Calculated properties

Calculations on Pb2AlNbO6 (P4/mmm) with LDA (remark: doubtful) yield an electron effective mass of 0.40 electron masses.
With revPBE, we obtain for ScGa2AlN4 (Pm) (-1% uniaxial strain along [010]) an electron effective mass of 0.27 electron masses.
Calculations on Sc2GaAl3N6 (Cm) with PBE yield an electron effective mass of 0.32 electron masses.
With PBEsol+D3, we obtain for ordered NaBiS1.5Te0.5 (Cm) (uniaxial strain ∥ [100]: +0.8%) an electron effective mass of 0.21 electron masses.